First-principles data

ωB97M-V//r²SCAN+rVV10 gives octylphosphonic acid adsorbed on amorphous SiO<sub>2</sub> surface with an OH density of 4.1 nm⁻² (in-plane cell area 2.90 nm²) (remark: not checked against measurements; one patch of a glass that a learned potential made; the slab has a lower form) a ΔE<sub>ads</sub> for the molecularly adsorbed state (negative = stable) of -1.79 eV.